Q: What does DFT-LDA give for PbGeTi2O6 (space group No. 123) (P = 10 GPa) (remark: doubtful)?
A: The effective mass of electrons is 0.59 m_e.

Task: estimate the r2SCAN meta-GGA result for Cd4Pb2S3Se3 (space group P3m1).
Answer: effective mass of electrons 0.34 m_e

Q: What does DFT (PBEsol) give for HfZr3O8 (space group No. 115) (+1.2% [001] uniaxial strain)?
A: The effective mass of electrons is 0.88 m_e.

Q: What does DFT (PBE) give for Cs4BiNbCl12 (space group No. 166) (remark: doubtful)?
A: The effective mass of electrons is 5.09 m_e.

Q: What does rev-vdW-DF2 give for ZrPtSe4 (space group P21/m) (remark: doubtful)?
A: The effective mass of electrons is 0.59 m_e.

Q: What does PW91 give for InGaN2 (space group No. 156) ([0001], [1-100] shear strain component = +3.6%)?
A: The effective mass of electrons is 0.06 m_e.

Task: estimate the DFT (PBE) result for Hf2SnO6 (space group No. 139) (P = 4 GPa).
Answer: effective mass of electrons 0.32 m_e

Q: What does DFT-LDA give for PbGeO2 (space group Cmc21) (on the lattice of SnGeO2)?
A: The effective mass of electrons is 0.44 m_e.